orthorhombic Ba8Hf8O23(O2) in Pmmm, No. 47
functional: derived from HSE06, and from the study of self-trapping (r2SCAN, with the carrier's self-interaction removed), with any spin-orbit correction
theoretical energy gap, corrected for any spin-orbit coupling, minus the depth of the self-trapped hole (STH) state measured from the VBM: 3.40 eV

triclinic Cs2WO(O2)F4 in P-1, No. 2
functional: derived from HSE06, and from the study of self-trapping (r2SCAN+rVV10, with the carrier's self-interaction removed), with any spin-orbit correction
theoretical energy gap, corrected for any spin-orbit coupling, minus the depth of the self-trapped hole (STH) state measured from the VBM: 2.13 eV

monoclinic (NH4)3Zn5In2F15 in C2, No. 5
functional: derived from HSE06, and from the study of self-trapping (r2SCAN, with the carrier's self-interaction removed), with any spin-orbit correction
theoretical energy gap, corrected for any spin-orbit coupling, minus the depth of the self-trapped hole (STH) state measured from the VBM: 1.38 eV

monoclinic RbGa4O(OH)3F8 in Cm, No. 8
functional: derived from HSE06, and from the study of self-trapping (r2SCAN, with the carrier's self-interaction removed), with any spin-orbit correction
theoretical energy gap, corrected for any spin-orbit coupling, minus the depth of the self-trapped hole (STH) state measured from the VBM: 1.53 eV

triclinic Mg2In3S6 in P1, No. 1
functional: derived from HSE06, and from the study of self-trapping (r2SCAN, with the carrier's self-interaction removed), with any spin-orbit correction
theoretical energy gap, corrected for any spin-orbit coupling, minus the depth of the self-trapped hole (STH) state measured from the VBM: 1.27 eV

tetragonal K3PdH3 in P4_2/mnm, No. 136
functional: derived from HSE06, and from the study of self-trapping (r2SCAN, with the carrier's self-interaction removed), with any spin-orbit correction
theoretical energy gap, corrected for any spin-orbit coupling, minus the depth of the self-trapped hole (STH) state measured from the VBM: 1.17 eV

Rb13K4CuC18O18N18 in P1
functional: derived from HSE06, and from the study of self-trapping (r2SCAN, with the carrier's self-interaction removed), with any spin-orbit correction
theoretical energy gap, corrected for any spin-orbit coupling, minus the depth of the self-trapped hole (STH) state measured from the VBM: 1.94 eV

orthorhombic Zn(OH)F in Pnma, No. 62
functional: derived from HSE06, and from the study of self-trapping (r2SCAN, with the carrier's self-interaction removed), with any spin-orbit correction
theoretical energy gap, corrected for any spin-orbit coupling, minus the depth of the self-trapped hole (STH) state measured from the VBM: 3.09 eV

triclinic Li18(AsO5)(AsO4)5 in P1, No. 1
functional: derived from HSE06, and from the study of self-trapping (r2SCAN+rVV10, with the carrier's self-interaction removed), with any spin-orbit correction
theoretical energy gap, corrected for any spin-orbit coupling, minus the depth of the self-trapped hole (STH) state measured from the VBM: 2.33 eV

triclinic K3Ba(CN2)(OCN)3 in P1, No. 1
functional: derived from HSE06, and from the study of self-trapping (r2SCAN, with the carrier's self-interaction removed), with any spin-orbit correction
theoretical energy gap, corrected for any spin-orbit coupling, minus the depth of the self-trapped hole (STH) state measured from the VBM: 2.54 eV

triclinic CsGa4O(OH)3F8 in P1, No. 1
functional: derived from HSE06, and from the study of self-trapping (r2SCAN, with the carrier's self-interaction removed), with any spin-orbit correction
theoretical energy gap, corrected for any spin-orbit coupling, minus the depth of the self-trapped hole (STH) state measured from the VBM: 1.77 eV

monoclinic Li23CuHf12O36 in C2, No. 5
functional: derived from HSE06, and from the study of self-trapping (r2SCAN, with the carrier's self-interaction removed), with any spin-orbit correction
theoretical energy gap, corrected for any spin-orbit coupling, minus the depth of the self-trapped hole (STH) state measured from the VBM: 1.76 eV

CsNO2 in P3121
functional: derived from HSE06, and from the study of self-trapping (r2SCAN, with the carrier's self-interaction removed), with any spin-orbit correction
theoretical energy gap, corrected for any spin-orbit coupling, minus the depth of the self-trapped hole (STH) state measured from the VBM: 1.45 eV

tetragonal PbF2 in P4_2/mnm, No. 136
functional: derived from HSE06, and from the study of self-trapping (r2SCAN, with the carrier's self-interaction removed), with any spin-orbit correction
theoretical energy gap, corrected for any spin-orbit coupling, minus the depth of the self-trapped hole (STH) state measured from the VBM: 1.64 eV

rhombohedral SnF3 in R-3, No. 148
functional: derived from HSE06, and from the study of self-trapping (r2SCAN, with the carrier's self-interaction removed), with any spin-orbit correction
theoretical energy gap, corrected for any spin-orbit coupling, minus the depth of the self-trapped hole (STH) state measured from the VBM: 1.45 eV

Zn2(NH2)F3 in Amm2
functional: derived from HSE06, and from the study of self-trapping (r2SCAN+rVV10, with the carrier's self-interaction removed), with any spin-orbit correction
theoretical energy gap, corrected for any spin-orbit coupling, minus the depth of the self-trapped hole (STH) state measured from the VBM: 1.79 eV

Ga(OH)2F in P21/c
functional: derived from HSE06, and from the study of self-trapping (r2SCAN, with the carrier's self-interaction removed), with any spin-orbit correction
theoretical energy gap, corrected for any spin-orbit coupling, minus the depth of the self-trapped hole (STH) state measured from the VBM: 2.20 eV